Computed values

Compound  Space group  System  Theory  Remark  Result
AlCuNi (001)  Cmcm, #63  3.8 Å film  r2SCAN  -  electron work function 4.73 eV
ScAgH4Cr2O10  P-1, #2  neutral H_i, 36-atom cell, from the pure elements  AM05  doubtful: it includes the strain energy of another functional's geometry  energy of formation -0.15 eV
ordered Hf0.5Ti0.5Se2  Pc, #7  -  SevenNet-l3i5+D3(BJ) (machine-learned potential)  -  enthalpy of formation -1.08 eV atom⁻¹
Al3RhMg3Si2  P-62m, #189  -  optB88-vdW  doubtful  density of states within about 0.2 eV of the Fermi energy 0.365 states/eV per atom